Simulation summary

We ran PBEsol on monoclinic ordered CdGe0.5Si0.5N2 [P21] and found that its computed smallest direct gap is 1.728 eV.
When orthorhombic ordered Ge0.5Si0.5O2 [Cmmm] (+1% (100) biaxial strain) is calculated with rigid-ion Morse (force field), the energy relative to the unstrained cell is 3.050 meV/atom and the mean in-plane stress, positive in tension is 5.426 GPa.
We ran PBE+D3(BJ) on trigonal PtSnS4 [P-3m1] (+1.5% (0001) biaxial strain) and found that its electron effective mass is 0.39 electron masses.
We ran GW (G₀W₀@PBE) on trigonal ordered In0.25Al0.75N [P3m1] (external pressure of 6 GPa) and found that its computed smallest direct gap is 2.688 eV.